Simulation summary

Within PBE, SrFePt (space group Imma) (+2.4% uniaxial strain along [100], other dimensions held) is found to have a total magnetic moment per atom of 0.9 μ_B/atom.

Within PBEsol, bütschliite CaK2C2O6 is found to have a calculated direct band gap of 4.415 eV.